crystal & theory & work of separation [J/m²] & shortest distance across [Å] & interface dipole [eV] \\
\hline
NiBr2(0001)/Cu2CdSiTe4(001) stack & r2SCAN+rVV10 & 0.233 & 3.31 & 0.216 \\